Calculated properties

r2SCAN+rVV10//rev-vdW-DF2 gives CH$_3$C(O)CHC(O)CH$_2$O* + O* → CH$_3$C(O)CHC(O)CHO* + OH* on Cu(111) (remark: the same calculation in rev-vdW-DF2 missed its lab check) an activation barrier from reactants adsorbed at infinite separation of 0.89 eV.